First-principles data

Within r²SCAN+rVV10//rev-vdW-DF2, SiF3N(CH3)2* → SiF2N(CH3)2* + F* on the Si-terminated tetragonal WSi2(112) surface (remark: the same calculation in rev-vdW-DF2 missed its lab check; the saddle has no imaginary mode on a rigid slab) is found to have an activation energy from the adsorbed reactant of 0.56 eV and an apparent activation energy relative to the gas-phase reactant of -0.45 eV.
Within RPBE//rev-vdW-DF2, the elementary step CH2OH* + * → HCHO* + H* on Mo(111) is found to have an activation energy from the adsorbed reactant of 0.50 eV.